- LiOH in P1, species: H2O, start: crystal: r²SCAN+rVV10 (remark: the crystal is unstable) H2O removal energy averaged over the entire H2O content 1.29 eV per molecule
- MgSO3·5H2O in P1, species: H2O, start: crystal: r²SCAN+rVV10 (remark: the crystal is unstable) H2O removal energy averaged over the entire H2O content 0.61 eV per molecule